Computed values

Within r²SCAN, the (1 0 1) surface of tetragonal barium scandium arsenide BaScAs (P4/nmm) (film 7.9 angstroms in thickness) is found to have a surface energy of 0.85 J/m². Within r²SCAN, the (0 0 1) surface of monoclinic vanadium aluminum germanide V8AlGe2 (C2/m) (film 11.2 angstroms in thickness) (remark: doubtful) is found to have a density of states within about 0.2 eV of the Fermi level of 0.635 states/eV per atom and a largest spin moment on one atom of 2.373 μB.